DFT results

[r²SCAN on r²SCAN+rVV10 geometries] α-cristobalite SiO2(101) with 4.9 single silanols per nm², adsorbed product of the step O-Hf(MeCp)2(OMe)* + H2O + H2O → O-Hf(MeCp)2(OH)* + MeOH + H2O (earlier: Hf(MeCp)2Me(OMe) binds at O-H and loses Me as CH4), coverage 0.61 per nm² (remark: the product may have lower forms): vacuum level (VL) shift due to the adsorbate, referenced to the adsorbate-free surface = -0.95 eV
[r²SCAN on r²SCAN+rVV10 geometries] amorphous HfO₂ with 6.7 OH groups/nm², intact adsorbed NEt3, at a coverage of 0.84/nm² (remark: one small patch, and a learned potential made the glass): vacuum level (VL) shift due to the adsorbate, referenced to the adsorbate-free surface = -0.34 eV
[r²SCAN on r²SCAN+rVV10 geometries] amorphous Al₂O₃ with 7.2 OH groups/nm², reacted InMe3 (split into C2H6In (on O) and CH3 (on Al)), at a coverage of 0.90/nm² (remark: one small patch, and a learned potential made the glass; the surface is metastable, as it has a lower form; other products may be lower): vacuum level (VL) shift due to the adsorbate, referenced to the adsorbate-free surface = -0.06 eV
[r²SCAN on r²SCAN+rVV10 geometries] Cl–Si(100)(2×1) with one Si–Cl bond per dimer atom, reacted SiH2I2 (split into ClH2ISi (with Cl from the slab, with no bond to the surface) and I (on Si)), at a coverage of 0.85/nm² (remark: other products may be lower): vacuum level (VL) shift due to the adsorbate, referenced to the adsorbate-free surface = -0.23 eV
[r²SCAN on r²SCAN+rVV10 geometries] adsorbate-free β-Si₃N₄(10-10), reacted HF (split into F (on Si) and H (on N)), at a coverage of 0.76/nm² (remark: other products may be lower): vacuum level (VL) shift due to the adsorbate, referenced to the adsorbate-free surface = -0.08 eV
[r²SCAN on r²SCAN+rVV10 geometries] amorphous InGaZnO₄ with 6.9 OH groups/nm², adsorbed product of the step O-H* + O-Mg(C5H5)* → (O)2Mg* + CpH (earlier: MgCp2 binds at O-H and loses Cp as CpH), at a coverage of 0.86/nm² (remark: one small patch, and a learned potential made the glass; the surface is metastable, as it has a lower form; the product may have lower forms): vacuum level (VL) shift due to the adsorbate, referenced to the adsorbate-free surface = 0.66 eV